Computed values

HfO2/SiO2/strained-Si0.75Ge0.25(001) stack (Si in-plane lattice parameter), O atom (bonded to 2 Si at 1.62 Å with an angle of 147°; 2.5 Å into the amorphous SiO2 from the Si0.75Ge0.25/SiO2 interface at the channel's upper face) in a stack
functional: HSE
remark: one small model of the interface; the alloy is an ordered stand-in
ground-state O partial charge from intrinsic atomic orbitals: -0.92 e

single gas-phase pair of neutral Xe and Tl atoms, unrestricted formalism, lowest electronic state obtained
functional: scalar-relativistic r2SCAN
net number of unpaired electrons at 0.9 Å: 1
net number of unpaired electrons at 1 Å: 1
net number of unpaired electrons at 1.1 Å: 1
net number of unpaired electrons at 1.2 Å: 1
net number of unpaired electrons at 1.3 Å: 1
net number of unpaired electrons at 1.4 Å: 1

indium phosphide [No. 216], ordered alloy with Ga on 1 of 8 In sites, neutral In7GaP8 supercell, space group F-43m
functional: GGA-PBEsol
mean lattice parameter ⟨a⟩ (host-cell basis): 5.825 angstrom

single gas-phase pair of neutral Ga and Cd atoms, lowest state found, E(AB) − E(A) − E(B)
functional: scalar-relativistic MP2
remark: not checked against measurements
V(r = 0.8 Å): 427.9 eV
V(r = 0.9 Å): 271.4 eV
V(r = 1 Å): 171.5 eV
V(r = 1.1 Å): 107.0 eV
V(r = 1.2 Å): 67.35 eV
V(r = 1.3 Å): 43.05 eV